{"compound": "amorphous HfO2 with 6.7 OH/nm²", "system": "reaction O-[C2H6ClSi]* + Hf(NMe2)4 → O-Hf(NMe2)3* + [C2H6ClSi]NMe2 (Hf(NMe2)4 = tetrakis(dimethylamido)hafnium) at a full inhibitor layer of dichlorodimethylsilane (bound by SiMe2Cl2 + H* → SiC2H6Cl* + HCl; 3.3 per nm²), less one molecule per cell,, cell footprint 1.19 nm²", "method": "ωB97M-V//r2SCAN+rVV10", "remark": "not checked against measurements; one patch of a glass that a learned potential made", "final-state energy with products adsorbed, relative to reactants at infinite separation [eV]": 0.07, "reaction energy from the separated reactants to the separated products [eV]": -0.71}